We ran PBE0-D3(BJ)//ωB97X-D3(BJ) on the gas-phase dissociative electron attachment e⁻ + NMe2Pr → (CH3)2NCHCH2CH3 + H⁻ (parent molecule: N,N-dimethylpropylamine) (remark: not checked against measurements) and found that its thermochemical reaction threshold ΔE(0 K) is 3.12 eV. When La,Sc-codoped m-Hf0.5Zr0.5O2 (P21/c), 6.25% La and 6.25% Sc per cation site, compensating V_O on 3.12% of O sites (zero stress, one Hf14Zr14La2Sc2O62 special quasirandom structure (SQS)) is calculated with r2SCAN+rVV10, the CN_eff(La) is 6.9, the average bond length of La is 2.409 Å, the CN_eff(Hf) is 6.5, the average bond length of Hf is 2.120 Å, the CN_eff(Zr) is 6.6 and the average bond length of Zr is 2.142 Å.